Calculated properties

We ran TASK on r2SCAN geometries on InGaZnO4 (R3m) with Nb on 25% of the Zn sites (3.1×10²¹ cm⁻³) (crystal with Ga and Zn in separate layers, periodic array of neutral dopants, at the undoped r2SCAN lattice, no spin-orbit coupling) (remark: not checked against measurements; the valence band edge is ill-defined) and found that its mean energy of the lowest majority-spin Nb d level in the conduction band (above the valence band edge) is 3.30 eV, its bottom of the lowest majority-spin Nb d level in the conduction band (above the valence band edge) is 3.21 eV, its top of the lowest majority-spin Nb d level in the conduction band (above the valence band edge) is 3.43 eV, its filling of the lowest majority-spin Nb d level in the conduction band is 100 % and its share on Nb of the lowest majority-spin Nb d level in the conduction band is 79 %.